{"compound": "TaCo2Al5", "space_group": "I4/mmm, no. 139", "method": "HISS+SOC", "B0 [GPa]": 169}
{"compound": "Cd3HfRh8", "space_group": "P3m1, no. 156", "method": "MACE-MPA-0 (machine-learned potential)", "B0 [GPa]": 153}
{"compound": "AgRuNi2C", "space_group": "P4/mmm", "method": "r2SCAN meta-GGA", "B0 [GPa]": 222}
{"compound": "Ca3Mg2Ge4", "space_group": "C2/m, no. 12", "method": "SevenNet-0 (machine-learned potential)", "B0 [GPa]": 45}
{"compound": "In4N2AsSb", "space_group": "Pmm2, no. 25", "method": "HSE06 hybrid DFT", "B0 [GPa]": 80}
{"compound": "NaBa2O6I", "space_group": "Fm-3m, no. 225", "method": "BEEF-vdW", "B0 [GPa]": 75}
{"compound": "SrAg5", "space_group": "F-43m, no. 216", "method": "r2SCAN meta-GGA", "B0 [GPa]": 70}
{"compound": "CaRh3Ge2", "space_group": "P6/mmm, no. 191", "method": "HISS", "B0 [GPa]": 159}